When lithium(110) on top of calcium fluoride (110) is calculated with r2SCAN+rVV10, the interlayer distance at the interface is 2.61 Å. We ran r2SCAN+rVV10 on cubic hafnium oxide (111) covered by cadmium bromide (0001) [4H polytype] and found that its work of interfacial separation is 0.24 J/m², its shortest distance across the interface is 3.25 Å and its dipole potential step across the interface is -0.14 eV. We ran r2SCAN+rVV10 on Pmn21 WTe2(001) on Pmc21 AlGaN2(010) [wurtzite (10-10)] and found that its shortest distance across the interface is 3.11 Å and its dipole potential step across the interface is -0.31 eV. When CoAl(110) on NaF(110) (rock salt structure) is calculated with r2SCAN+rVV10, the interlayer distance at the interface is 2.31 Å.